First-principles data

r2SCAN meta-GGA run on ZrNiRhIr (Pmmm) finished: net magnetization = 0.12 T, spin polarization at the Fermi level = 23 %